First-principles data

r²SCANh predicts that trigonal Cu₁₈O₃₆RhSc₁₇ (P3̄m1) has a mean atomic volume of 13 A^3/atom. DFT (r2SCAN) gives Heusler Co2MnSi (Fm-3m) a bulk modulus B of 238 GPa. DFT (r2SCAN) predicts that orthorhombic B₉₀Hf₄₄W (Cmmm) has an E_f of -1.0 eV per atom. DFT (r2SCAN) gives the (310) surface of Ba2Zn(PO4)2 (C2/m) a surface energy per unit area of 0.5 J m-2.